crystal; space group; system; method; remark; result
Pt1 Si2 Zn1; P-3m1, #164; -; PBEsol; -; density of states within about 0.4 eV of the Fermi energy 0.374 states/eV per atom
diantimony trisulfide; C2/m, #12; Br_S (3-fold site), 1 out of 18; r2SCAN+rVV10; -; "total spin moment m_s of the cell 1 μ_B; max. atomic spin moment m_s 0.235 μ_B"
O6 Sn1 Sr2 Ti1; Fm-3m, #225; -; SevenNet-0 (machine-learned potential); doubtful: the cell and its end members may not have kept one structure; mixing energy relative to SrTiO3 and SrSnO3 in the Pm-3m structure -4.445 meV atom⁻¹
ordered Hf0.25Zr0.75; P63/mmc, #194; W_Hf, 1 out of 6; PBEsol; -; "unit-cell edge length a 6.308 Å; c 5.077 Å; ⟨d_NN⟩ (dopant site, 12-fold coordination) 3.079 Å; change in average atomic volume -1.567 %"
wolfram; -; Mo_W, 1 out of 32; PBEsol; -; density of states within about 0.4 eV of the Fermi energy 0.469 states/eV per atom
ordered ZnS0.4Se0.4Te0.2 (100); I-4m2, #119; 6.1 Å thick; PBE+D3(BJ); -; E_vac − E_CBM 3.7 eV
Bi3 Sb1 Se1 Te5; Pm, #6; 2D form, 2-layer stack; HSE06@PBE; doubtful; E_vac − E_CBM 4.2 eV
perovskite barium zirconium trisulfide (001); -; 10.5 Å thick; AM05; doubtful: it includes the strain energy of another functional's geometry; specific surface energy 0.6 J/m²
NiFe; R-3m; (10-10) surface, 4.3 Å film; LDA; -; net magnetic moment μ 1.7 Bohr magnetons per atom
Ir1 O5 W1 (010); Amm2, #38; 9.8 Å thick; PBE; doubtful: it includes the strain energy of another functional's geometry; specific surface energy 0.7 J/m²
Bi2 Ge1 Sb2 Te7; P3m1, #156; As_Te (site 5 of 7), 1 out of 21; rev-vdW-DF2; doubtful; c 23.64 Å
Cu1 F1 P1 Sn1; P4/mmm, #123; Sn_Cu×, 32 atoms per supercell, pure elements as reference; PBEsol; doubtful: it includes the strain energy of another functional's geometry; ΔE_f -0.1 eV
In2SeS; P3m1; sheet, 1 layer; PET-MAD-S 1.6+D3(BJ) (machine-learned potential); -; energy of cleavage 0.3 J/m²
Ge9 Si5; Cm, #8; P_Si (site 2 of 5), 1 out of 15; PBEsol; -; "unit-cell edge length a 6.868 Å; b lattice parameter 3.954 Å; c 22.65 Å; ⟨d_NN⟩ (dopant site, 4-fold coordination) 2.417 Å; change in average atomic volume 0.021 %"
carborundum (10-10); P63/mmc, #194; 9.9 Å thick; LDA; -; density of states within about 0.2 eV of the Fermi energy 0.414 states/eV per atom
InGaSeTe; -; sheet; PBE; -; "unit-cell edge length a 4.101 Å; avg. NN distance r_NN 2.667 Å; thickness d from the bottommost to the topmost atom 5.197 Å; mean bond length at the Se site for 3-fold coordination 2.681 Å"
NiAl2; Immm; (001) surface, 12.0 Å film; PBE; -; "avg. NN distance r_NN 2.563 Å; height difference between the highest and lowest nuclei in the film 10.76 Å; minimum atomic pair distance r_min 2.544 Å"
O4 Sn1 Ti1; I-4m2, #119; Ga_Sn, 1 out of 5; PBE; -; "calculated widest band gap in the vicinity of the Fermi level 2.252 eV; calculated E_LUMO − E_HOMO 0.064 eV"
Al1 Ga2 P3 (11-20); P3m1, #156; 5.7 Å thick; MS2; doubtful: it includes the strain energy of another functional's geometry; specific surface energy 1.0 J/m²
aluminum(III) oxide; R-3, #148; Vac_Al× (site 3 of 3), periodic cell with 40 atoms; LDA; -; "total spin moment m_s of the cell 3 μ_B; max. atomic spin moment m_s 0.602 μ_B"
chalcopyrite silver gallium ditelluride; -; Ti_Ga, 1 out of 8; MACE-MPA-0 (machine-learned potential); -; ΔE_sub -0.1 eV
silicon(IV) sulfide; P21/c, #14; B_Si, 1 out of 12; PBEsol+D3(BJ); -; "calculated widest band gap in the vicinity of the Fermi level 2.551 eV; calculated E_LUMO − E_HOMO 0.000 eV"
ordered Mg0.5Zn0.5O; C2/m, #12; -; SevenNet-0 (machine-learned potential); -; volume 10 Å3/atom
ZrTi2N3; I4/mmm; neutral N vacancy (next to 5 Ti and 1 Zr), 30-atom cell, from the pure elements; PET-OMAD-S (machine-learned potential); -; ΔE_f 2.9 eV
C40 tungsten silicide; -; Vac_Si×, 27-atom host supercell, W-rich regime; PBEsol; -; ΔE_f 0.8 eV
I1 P1 Ti1; P3m1, #156; Si_P, 1 out of 9; optB88-vdW; -; "calculated widest band gap in the vicinity of the Fermi level 0.539 eV; calculated E_LUMO − E_HOMO 0.000 eV"
Ag1 Cu1 I4 Na2; P-42m, #111; -; PBE+D3; -; m_e* 0.24 m0
ordered CdHf0.5Zr0.5O3; R3, #146; -; PBE; -; static relative permittivity 23
Al6 As1 Sb5; Pm, #6; As_Al× (site 2 of 6), 24 atoms per supercell, pure elements as reference; PBEsol; -; ΔE_f 1.3 eV
ordered Mg0.5Cd0.5AlGaO4; Imm2, #44; -; PBEsol; -; E_form -2.4 eV per atom
Hf1 S1 Te1; -; vanadium substituting for Hf in a sheet, 8.33% V-doped, at an in-plane biaxial strain of +2%; LDA; doubtful: the moment doesn't fit the electron count, so bands are partly filled on this k-mesh; calculated E_LUMO − E_HOMO 0.000 eV
HfZrTi2O8; I-4; -; r2SCAN; doubtful: it includes the strain energy of another functional's geometry; E_form -3.6 eV per atom